- In segregated at the Σ5 (310)[001] symmetric tilt grain boundary in fcc Rh, substituting on the most compressed Rh site, one solute atom per 0.91 nm²: r²SCAN (remark: this method missed its lab check) E_seg relative to a substitutional site in bulk Rh (negative if bound) -0.08 eV
- In3AlAs4 (No. 215), point defect Au(Al), an ordered alloy: DD-RSH-CAM (remark: this charge state isn't settled) shortest Au–As separation, defect charge +1 2.48 Å, displacement of Au from the lattice site in charge state +1 0.19 Å, shortest Au–As separation, defect charge 0 2.51 Å, displacement of Au from the lattice site in charge state 0 0.06 Å, shortest Au–As separation, defect charge -2 2.53 Å, displacement of Au from the lattice site in charge state -2 0.02 Å
- homogeneous gas reaction in which MoF6 and Ga(CH3)3 swap ligands to yield Mo(CH3)F5 and Ga(CH3)2F: r2SCAN-D4//ωB97X-D3(BJ) (remark: not checked against measurements) ΔH_rxn at 298 K 9.5 kJ mol⁻¹
- α-cristobalite SiO2(101) with 4.9 single silanols per nm², band of the O-H stretch of weakly hydrogen-bonded OH bonded to Si (the lower in wavenumber of 2 such; one mode per cell) at the reacting site before the step O-H* + Hf(MeCp)2Me(OMe) → O-Hf(MeCp)Me(OMe)* + MeCpH, 1.6 nm² cell: r2SCAN+rVV10 (remark: such values missed their lab check in r2SCAN+rVV10; rough for a hydrogen-bonded group) anharmonic wavenumber ν̃_anh (Morse approximation) 3500 cm⁻¹
- zinc-blende ZnS, V(S)-Cl(S), in its lowest form at each charge: DD-r2SCAN (remark: the pair may not be bound; not checked against measurements) (+3/+1) CTL above the VBM 1.39 eV, pressure derivative of the (+3/+1) level position above the valence-band maximum -127 meV/GPa, pressure coefficient of the energy separation from the (+3/+1) level up to the CBM 188 meV/GPa
- a-InGaO (In:Ga = 3:1), In atom (neighbours O at 2.10, 2.10, 2.21, 2.27 and 2.50 Å; H at 1.84 Å; nearest metal Ga at 3.10 Å; 1.84 Å from the defect) at interstitial H (charge -1; as H on metal; nearest metals In at 1.8 Å, In at 2.3 Å, Ga at 2.4 Å, Ga at 2.6 Å and Ga at 2.9 Å): r²SCAN (remark: not checked against measurements; a learned potential made the glass; it may ionize in a larger cell; usually not the lowest form at this charge; without the cell's charged background, about 0.2 eV higher per unit of positive charge; with the core hole its sign may differ) initial-state ΔBE(In 1s) vs. the In mean in the defect-free film -0.38 eV, initial-state indium 1s core-electron binding energy minus that of the same atom without the defect -0.17 eV
- an extra C atom in amorphous Ru72B28, in one cell, at the highest saddle of the easiest endless path, with nearby atoms Ru 1.87, Ru 1.91, Ru 1.96, Ru 2.22 Å away: r²SCAN (remark: a learned potential made the glass) lowest (imaginary) vibrational frequency of C in the frozen host, of three modes 85 cm⁻¹, second-highest of the three vibrational frequencies of C in the frozen host 498 cm⁻¹, C vib. freq. (highest of 3, fixed host) 848 cm⁻¹
- a-InGaO (In:Ga = 1:2), 15 O atoms (those within 4 Å of the defect) at an O vacancy holding one H (charge -1; as H on metal; the missing O was bonded to 2 In and 1 Ga; nearest metals In at 1.6 Å, Ga at 1.8 Å, In at 2.5 Å, Ga at 3.1 Å and Ga at 3.3 Å): r²SCAN (remark: not checked against measurements; a learned potential made the glass; metals trap two of the electrons, and in HSE06 such forms are almost never as stable as charge +1; without the cell's charged background, about 0.2 eV higher per unit of positive charge) average defect-induced change in the initial-state O 1s binding energy of the same atoms -0.17 eV
- vapor-phase oxidative addition of HBr at the metal center of Ru(dmbd)(CO)2 leading to RuH(dmbd)Br(CO)2, dmbd: 2,3-dimethylbutadiene: ωB97X-D3(BJ) (remark: the path may end in a higher isomer of the product) d(Br–H) of the broken bond in the product 4.18 Å, Mayer bond order of the broken Br-H bond in the product 0.04, new Ru–Br bond length in the product 2.60 Å, MBO of the newly formed Ru–Br bond in the product 0.79, new Ru–H bond length in the product 1.59 Å, MBO of the newly formed Ru–H bond in the product 0.83
- TaN (No. 187), point defect Bi(Ta): optB86b-vdW on r2SCAN geometries (remark: not checked against measurements) Bi impurity formation energy, referenced to bulk Bi and bulk Ta 6.97 eV
- AlCpCl2* → AlCpCl* + Cl* on the Al/Rh-terminated RhAl(110) surface: harmonic transition-state theory on r2SCAN+rVV10//rev-vdW-DF2 (remark: the same calculation in rev-vdW-DF2 missed its lab check on barriers; an adsorbate's ring lies on the surface, and has nearly left its metal) decadic logarithm of the forward rate coefficient in s⁻¹ at 200 °C 10.1, decadic logarithm of the forward rate coefficient in s⁻¹ at 300 °C 10.5, decadic logarithm of the forward rate coefficient in s⁻¹ at 400 °C 10.8, log10 of the reverse rate coefficient in s⁻¹ per surface site at 300 °C, for unit coverages of the reacting species 9.2
- tetragonal SrTiO3, point defect Mo(Ti), charge -1, spin 3/2, about C4h symmetry, nucleus: Ti with 6 O at 1.88 to 1.99 Å, 3.9 Å from the atom with the most spin, mean of 6 alike: r2SCAN on HSE06 geometries (remark: not checked against measurements; some of the distortion may be the host's own) nuclear quadrupole coupling constant C_Q of ⁴⁷Ti -11.5 MHz
- β-Ga2O3 (No. 12), Ti(Ga)-Al(Ga), charge +1, on the Ga site with 6 O at 1.94 to 2.07 Å, atom: Al with 6 O at 1.87 to 2.01 Å, part of the defect: r²SCAN ground-state Bader charge of Al 2.53 e
- gas-phase reaction Rh(Me-amd)(C2H4)2 + H2 → RhH(C2H4)2 + HMe-amd, Me-amd: N,N'-dimethylacetamidinato: transition-state theory on CCSD(T)//PBE0-D3(BJ) (remark: not checked against measurements; the saddle lies below the separated products; oxidative addition wasn't searched) log10 of the pseudo-first-order rate constant in s⁻¹ at 100 Pa of co-reactant and 400 °C -2.6
- a-GaZnO (Ga:Zn = 5:1), O atom (bonded to 3 Ga; 3.81 Å from the defect) at interstitial H (charge +1; as a hydroxyl; nearest metals Ga at 2.3 Å, Ga at 2.4 Å, Ga at 2.7 Å, Ga at 2.9 Å and Ga at 3.0 Å): HSE06 on r2SCAN geometries (remark: such values missed their lab check; a learned potential made the glass) C_Q(¹⁷O) 6.76 MHz
- p(2×2)-O on Ru(0001) at a quarter monolayer in hcp hollows, band of the skeletal bend at CH bonded to two C and Pt (mixed with the symmetric Pt-C stretch of CH3 bonded to Pt; the higher in wavenumber of 2 such; one mode per cell) at the reacting site after the step Pt(MeCp)Me3 → Pt(MeCp)Me2* + Me*, 1.0 nm² cell: rev-vdW-DF2 (remark: such values missed their lab check in r2SCAN+rVV10; the product may have lower forms) harmonic wavenumber 535 cm⁻¹
- a-InZnO (In:Zn = 1:3), O atom (bonded to 4 Zn; 3.16 Å from the defect) at an O vacancy with one H 4.1 Å away (charge -1; as H on metal; the missing O was bonded to 1 In and 3 Zn; the metals nearest to the vacant site are In at 1.4 Å, Zn at 1.8 Å, Zn at 2.1 Å, Zn at 2.7 Å and Zn at 3.3 Å): r²SCAN (remark: such values missed their lab check; a learned potential made the glass; it may ionize in a larger cell; metals trap two of the electrons, and in HSE06 such forms are almost never as stable as charge +1) C_Q(¹⁷O) 1.81 MHz, EFG asymmetry parameter η 0.69
- MgO (Fm-3m), Ag on Mg's site, net spin 1 μB at charge +2 and 2 μB at charge +1: DD-r2SCAN (remark: such values missed their lab check) reorganization energy in charge state +2, from the optimized geometry of charge state +1 1.20 eV, electron–phonon coupling strength (Huang–Rhys factor) in charge state +2, from the geometry of charge state +1 17, energy of the effective phonon mode at charge +2, 1D configuration coordinate for the +2/+1 transition 65 meV, reorganization energy in charge state +1, from the optimized geometry of charge state +2 1.41 eV, electron–phonon coupling strength (Huang–Rhys factor) in charge state +1, from the geometry of charge state +2 20, energy of the effective phonon mode at charge +1, 1D configuration coordinate for the +2/+1 transition 65 meV
- the reactant complex of the gas-phase protolysis Al(N(CH3)2)3 + N2H4 → Al(N(CH3)2)2(NH2NH) + HN(CH3)2, singlet: ωB97M-V//ωB97X-D3(BJ) (remark: not checked against measurements) ΔH_298 with respect to the isolated reactants -95.4 kJ mol⁻¹
- GaAs (F-43m) with F on 3.12% of the As sites (6.9×10²⁰ cm⁻³), periodic array of neutral dopants, at the undoped r2SCAN lattice, site symmetry mm2, no spin-orbit coupling: HSE06 on r2SCAN geometries (remark: not checked against measurements) change in VBM energy due to doping, with the host atom cores as reference -0.088 eV, spectral weight retained by the valence band edge 87 %, F character of the VBM 0.3 %, doping-induced conduction band edge shift (aligned at the host cores) 0.108 eV, unfolded spectral weight of the conduction band minimum 80 %, F contribution to the conduction band minimum 0.1 %
- hydroxylated alpha-Al2O3 (0001) carrying 15.3 × 10¹⁴ bridging OH/cm², band of the antisymmetric Ru-C stretch of C bonded to O and Ru (mixed with the skeletal bend at Ru bonded to six C and O; one mode per cell) at the reacting site after the step Ru(chd)(CO)3 → Ru(chd)(CO)2* + CO (chd = 1,3-cyclohexadiene), 1.4 nm² cell: rev-vdW-DF2 (remark: not checked against measurements; the product may have lower forms) per-cell infrared absorption intensity for light polarized normal to the surface 0.3 km/mol
- ZnInGaO4 (No. 160), point defect Ag(In), ordered model, neutral, 2 unpaired electrons, 1e20 defects/cm³, averaged over directions: PBEsol (partly with r2SCAN force constants) + T-matrix and Boltzmann transport (remark: the same calculation in r2SCAN missed its lab check; leaves out scattering by the defect's spin or reorientation; the change in the bonds probably reaches beyond the atoms calculated; the real, disordered material conducts heat much less well; probably a little high, from the phonon mesh) relative lowering of the 300 K lattice thermal conductivity 4.7 %, added lattice thermal resistivity Δ(1/κ_L) at 300 K 2.2 m K/kW
- a-InGaO (In:Ga = 2:1), In atom (bonded to 6 O; 3.76 Å from the defect) at an O vacancy (charge +2; the missing O was bonded to 1 In and 2 Ga; nearest metals Ga at 2.1 Å, In at 2.2 Å, Ga at 2.6 Å, Ga at 2.8 Å and In at 3.6 Å): HSE06 on r2SCAN geometries (remark: such values missed their lab check, which had only other elements; a learned potential made the glass; includes a lasting rearrangement of the glass) C_Q (e²qQ/h) of ¹¹⁵In -206 MHz
- alpha-GeSe, point defect Li(i): HSE (remark: this charge state isn't settled) shortest Li–Se separation, defect charge -1 2.42 Å
- HfZrO4 (No. 65), point defect Pt(i): r2SCAN with HSE06 band edges (remark: a lower state may be missing; spin-orbit coupling matters here, and is left out; less sure for a partly filled d or f shell; the carriers may be the host's own; a charge may not be stable; the host's gap may be too narrow) (−2/−4) CTL above the VBM 4.79 eV, (−2/−4) CTL below the CBM 0.51 eV
- NbSi2 (P6222), Ni on Si's site, rich limits set by the pure elements or spontaneous vacancies, ignoring other compounds: r²SCAN (remark: not checked against measurements) heat of solution of bulk nickel at the Nb-rich limit 0.19 eV, heat of solution of bulk nickel at the Si-rich limit 1.00 eV
- the aqueous cleavage of the Si-O bond of Si(OH)2-O in the ring Si(OH)2O(SiH2O) (a cluster model of strained SiO2) by H3PO4, 3 further explicit waters, etchant at 1 mol/L, associative path: r2SCAN-D4/SMD//B3LYP-D4 (remark: this method missed its lab check) free energy of the adduct intermediate relative to the isolated reactants at 25 °C -13.9 kJ mol⁻¹
- p(2×2) asymmetric-dimer phase of clean Si0.5Ge0.5(100), Si atom (bonded to 3 H and N; one of 3 alike) of intact adsorbed trisilylamine, coverage 0.82 per nm²: r2SCAN ΔSCF on r2SCAN+rVV10 geometries (remark: its lab check passed, but had no case like this; one random arrangement of the alloy; at best metastable, as a reacted form is lower) Si 2p3/2 BE (vs. E_vac of the adsorbate-free surface, one-point calibration to experiment) 106.65 eV, XPS chemical shift of Si 2p3/2 from the substrate component 2.44 eV, initial-state contribution to the substrate-referenced silicon 2p3/2 binding-energy shift 1.01 eV, core-hole screening contribution to the Si 2p3/2 BE shift relative to the substrate signal 1.43 eV
- first saddle point for aqueous H3PO4/H3O⁺ cleavage of the Si-N bond of Si(NHSiH3)(NH2)2-NHSiH3, a cluster model of SiN_x, with H3PO4 as the etchant, 3 further explicit waters, etchant at 1 mol/L, its parts already together, associative path; at this point: Si-O forms: B3LYP-D4/C-PCM Si–N(leaving group) distance 1.686 Å, unsigned wavenumber of the imaginary mode 81 cm⁻¹, incipient Si–O bond length 2.368 Å, bond angle between the attacking and departing groups 78 deg
- MoF6 on fluorinated bixbyite In2O3(111) (3.4 bridging F/nm²), coverage 0.56 per nm², intact: r2SCAN+rVV10 (remark: at best metastable, as a reacted form is lower in r2SCAN+rVV10; a bond of the surface opens) surface distortion energy 1.64 eV, ΔE_def of the adsorbate 3.16 eV, interaction energy of the deformed adsorbate and surface -6.57 eV, nonlocal vdW term of the adsorption energy -0.44 eV
- reaction Ir(C2H4)2(acac)* → Ir(C2H4)(acac)* + C2H4* on Ir(111) precovered with 5.6 CO per nm², 1.61 nm² cell, acac: acetylacetonate: harmonic transition-state theory on RPBE//rev-vdW-DF2 (remark: may be too fast, as any rise to the separated fragments isn't counted) log10 γ (reaction probability per gas-phase collision with the surface, no blocking by the layer, 300 °C) -32.9
- amorphous multicomponent oxide with In, Ga and Zn cations in a mole ratio of 1:4:1, Zn atom (bonded to 3 O and 1 H; to 4 O without the defect; 1.84 Å from the defect) at an O vacancy holding one H (charge +1; as H on metal; the missing O was bonded to 1 In, 1 Ga and 1 Zn; nearest metals Ga at 2.1 Å, Zn at 2.1 Å, In at 2.7 Å, Ga at 2.7 Å and Zn at 3.1 Å): HSE06 on r2SCAN geometries (remark: such values missed their lab check; a learned potential made the glass) ⁶⁷Zn quadrupole coupling constant (C_Q) 27.5 MHz